Computed values

Formula & Case & Method & Remark & ΔE_ads (negative means binding) [eV] \\
\hline
F2/α-cristobalite SiO2(101) with 4.9 Si–CH3 nm⁻² & coverage 0.61 per nm², intact & HSE06-D3//r2SCAN+rVV10 & not checked against measurements; at best metastable, as a reacted form is lower in r2SCAN+rVV10 & -0.04 \\
Ta(NMe2)5 adsorbed on amorphous Al2O3 with 7.2 F per nm² & coverage 0.45 per nm², intact & HSE06-D3//r2SCAN+rVV10 & not checked against measurements; partly dissociated, with a bond stretched by over 18%; one small patch, and a learned potential made the glass; the surface is metastable, as it has a lower form; a bond of the surface opens & -2.17 \\